Relaxed structures from a DFT study of the reaction N-H* + Ti(OEt)4 → N-Ti(OEt)3* + EtOH (first ligand exchange) on β-Si3N4(0001) with 6.0 NH2 and 6.0 NH per nm²

They can include metastable forms, forms that only their symmetry keeps from distorting, and reference structures, such as a clean host or a free molecule. Many lattices were held, and may come from another functional. Learned potentials proposed many of the starting structures, and made any amorphous part.

A slab (6 C, 59 H, 69 N, 3 O, 45 Si and 1 Ti atoms), relaxed in r2SCAN+rVV10 with the first 60 atoms held:
183
Lattice="13.1581 0 0 -6.5791 11.3953 0 0 0 27.5" pbc="T T F"
H 10.907 0.976 6
H 6.859 1.361 6
H 1.971 1.461 6
H 4.328 4.775 6
H 0.28 5.159 6
H 8.55 5.26 6
H -2.251 8.573 6
H 6.859 8.958 6
H 1.971 9.058 6
H 4.546 1.866 6.36
H -0.657 2.727 6.36
H 9.268 3.005 6.359
H -2.033 5.664 6.36
H 5.922 6.525 6.36
H 2.69 6.803 6.359
H 4.546 9.463 6.36
H -0.657 10.323 6.36
H -3.89 10.602 6.359
N 8.772 0 7.197
Si 10.487 0.212 7.197
Si 7.731 1.378 7.197
Si 1.52 2.207 7.197
N -0.203 2.392 7.197
N 4.609 2.426 7.197
N 8.752 2.779 7.197
N 2.193 3.798 7.197
Si 3.908 4.011 7.197
Si 1.152 5.177 7.197
Si 8.099 6.006 7.197
N -1.97 6.225 7.197
N 6.376 6.19 7.197
N 2.173 6.577 7.197
N -4.386 7.597 7.197
Si -2.672 7.809 7.197
Si 7.731 8.975 7.197
Si 1.52 9.804 7.197
N -0.203 9.989 7.197
N 4.609 10.023 7.197
N -4.406 10.375 7.197
N 4.386 0 8.649
N 10.985 1.02 8.649
N 1.97 1.372 8.649
N 6.782 1.406 8.649
Si 5.059 1.591 8.649
Si -1.152 2.42 8.649
Si 9.251 3.586 8.649
N -2.193 3.798 8.649
N 4.406 4.818 8.649
N 0.203 5.205 8.649
N 8.549 5.171 8.649
Si -1.52 5.39 8.649
Si 5.427 6.218 8.649
Si 2.672 7.384 8.649
N 4.386 7.597 8.649
N -2.173 8.617 8.649
N 1.97 8.969 8.649
N 6.782 9.003 8.649
Si 5.059 9.188 8.649
Si -1.152 10.017 8.649
Si -3.908 11.183 8.649
N 8.773 0 10.13
Si 10.494 0.2 10.102
Si 7.739 1.39 10.101
Si 1.505 2.208 10.1
N -0.219 2.393 10.094
N 4.616 2.413 10.095
N 8.762 2.791 10.095
N 2.193 3.798 10.132
Si 3.913 3.998 10.102
Si 1.159 5.189 10.102
Si 8.085 6.006 10.102
N -1.961 6.212 10.094
N 6.36 6.189 10.095
N 2.182 6.589 10.095
N -4.386 7.596 10.132
Si -2.665 7.798 10.102
Si 7.738 8.987 10.102
Si 1.506 9.805 10.101
N -0.219 9.989 10.094
N 4.618 10.009 10.094
N -4.4 10.389 10.094
N 4.385 0.002 11.645
N 10.995 1.001 11.556
N 1.948 1.375 11.554
N 6.796 1.421 11.553
Si 5.077 1.589 11.557
Si -1.163 2.41 11.555
Si 9.247 3.6 11.557
N -2.192 3.8 11.649
N 4.41 4.801 11.556
N 0.216 5.22 11.557
N 8.531 5.173 11.556
Si -1.504 5.388 11.556
Si 5.416 6.206 11.556
Si 2.666 7.4 11.556
N 4.385 7.594 11.647
N -2.169 8.601 11.555
N 1.95 8.97 11.553
N 6.794 9.014 11.555
Si 5.074 9.181 11.555
Si -1.165 10.007 11.555
Si -3.912 11.199 11.554
N -0.158 2.438 12.943
N 4.563 2.453 12.938
N 8.758 2.718 12.937
N 6.42 6.217 12.939
N -2.017 6.253 12.938
N 2.172 6.53 12.942
N -0.162 10.018 12.936
N 4.559 10.043 12.933
N -4.404 10.321 12.935
Si 10.474 0.22 13.019
Si 7.721 1.358 13.019
Si 1.54 2.212 13.015
Si 3.899 4.025 13.018
Si 1.147 5.166 13.019
Si 8.115 6.007 13.017
Si -2.684 7.826 13.018
Si 7.722 8.961 13.018
Si 1.532 9.805 13.013
N 2.194 3.801 13.181
N 8.771 7.596 13.182
N 2.193 11.39 13.166
H 4.153 1.82 13.625
H 9.496 2.697 13.639
H -0.465 3.17 13.589
H -2.442 5.618 13.615
H 2.926 6.487 13.628
H 6.085 6.903 13.617
H 4.162 9.415 13.631
H -3.645 10.273 13.616
H -0.489 10.708 13.617
H 11.913 1.439 14.325
N 6.734 1.274 14.428
N 2.103 1.37 14.415
N 4.339 4.928 14.428
N 0.137 5.083 14.42
N 8.677 5.169 14.422
N -2.246 8.73 14.424
N 6.729 8.89 14.428
N 2.077 8.987 14.436
H 1.783 0.417 14.529
N 10.973 1.045 14.452
H 5.324 5.126 14.55
H 6.073 2.024 14.582
H 8.348 4.222 14.563
H -0.539 5.822 14.557
H 1.736 8.046 14.583
H -1.268 8.952 14.555
H 6.069 9.638 14.6
H 7.29 1.075 15.254
H 2.003 1.893 15.275
H 3.927 4.572 15.282
H 0.605 4.834 15.281
H 8.635 5.707 15.278
H -2.68 8.418 15.283
H 7.231 8.65 15.273
H 1.971 9.554 15.27
H 4.237 8.297 15.839
Ti 10.609 0.513 16.241
O 4.527 10.204 16.515
O 8.84 0.716 16.65
C 4.435 8.826 16.779
H 0.908 0.426 17.058
H 5.412 8.486 17.152
O 11.636 1.51 17.339
H 1.064 2.171 17.342
H 2.38 8.873 17.443
H 7.032 0.756 17.594
C 8.047 1.158 17.73
H 7.969 2.254 17.692
C 0.82 1.214 17.811
C 3.354 8.525 17.797
H 3.289 7.446 17.969
C -0.59 1.255 18.365
H 1.546 1.021 18.605
H 3.569 9.014 18.751
H 12.326 0.302 18.858
C 8.607 0.719 19.069
H -0.682 2.051 19.116
H 2.092 11.024 19.116
H 9.607 1.134 19.22
H 7.965 1.062 19.885
